Calculated properties

ZrTiNbN3 (Imm2) by SevenNet-0 (machine-learned potential) -> shear modulus (Hill average) 92.51 GPa, Young's modulus (Hill average) 250.2 GPa
ordered HgAl₁.₅In₀.₅Se₄ (#5) by PET-OMAD-S (machine-learned potential) -> shear modulus (Hill average) 19.29 GPa, Young's modulus (Hill average) 48.50 GPa, highest zone-centre vibration of the computed cell 380.0 cm⁻¹, energy of mixing from HgIn2Se4 and HgAl2Se4 in the I-4 structure 1.654 meV/atom, Poisson's ratio (Hill average) 0.257, longitudinal speed of sound in a polycrystal 3.238 km/s
ordered Hf₀.₂₅Zr₀.₂₅Ti₀.₅O₂ (#6) by MACE-MPA-0 (machine-learned potential) (remark: doubtful) -> shear modulus (Hill average) 25.57 GPa, Young's modulus (Hill average) 71.27 GPa, energy of mixing from ZrTiO4 and HfTiO4 in the Pmc21 structure -0.088 meV/atom, Poisson's ratio (Hill average) 0.393, longitudinal speed of sound in a polycrystal 6.417 km/s, transverse speed of sound in a polycrystal 2.690 km/s
MgCdZnO₃ (#8) by SevenNet-0+D3(BJ) (machine-learned potential) -> shear modulus (Hill average) 30.46 GPa, Young's modulus (Hill average) 84.01 GPa, Poisson's ratio (Hill average) 0.379, longitudinal speed of sound in a polycrystal 5.506 km/s, transverse speed of sound in a polycrystal 2.432 km/s, elastic Debye temperature 343.8 K
Sc₃In₂Ga₃ (#187) by MACE-MPA-0 (machine-learned potential) -> shear modulus (Hill average) 26.74 GPa, Young's modulus (Hill average) 69.56 GPa, elastic constant C11 76.09 GPa, elastic constant C12 41.11 GPa, elastic constant C13 44.95 GPa, elastic constant C33 123.3 GPa
Hg4S2SeTe (Cm) by MACE-MPA-0 (machine-learned potential) -> shear modulus (Hill average) 13.14 GPa, Young's modulus (Hill average) 35.54 GPa, Poisson's ratio (Hill average) 0.352, longitudinal speed of sound in a polycrystal 2.816 km/s, transverse speed of sound in a polycrystal 1.344 km/s, elastic Debye temperature 143.9 K
ordered Rb₀.₅K₀.₅H (#166) by PET-OMAD-S (machine-learned potential) -> shear modulus (Hill average) 8.63 GPa, Young's modulus (Hill average) 20.78 GPa, elastic constant C11 24.49 GPa, elastic constant C12 5.13 GPa, elastic constant C13 6.61 GPa, elastic constant C33 19.90 GPa
ordered AlP₀.₅Sb₀.₅ (#156) by DFT (PBE) -> shear modulus (Hill average) 34.75 GPa, Young's modulus (Hill average) 87.65 GPa, elastic constant C11 111.1 GPa, elastic constant C12 39.24 GPa, elastic constant C13 29.51 GPa, elastic constant C33 132.4 GPa